[HSE06 hybrid DFT] GaN, Hg_Ga center, charge 0, spin 1/2, about Cs symmetry: total spin population on the Ga atoms = -0.01 electrons, total spin population on the Hg atoms = 0.08 electrons, total spin population on the N atoms = 0.94 electrons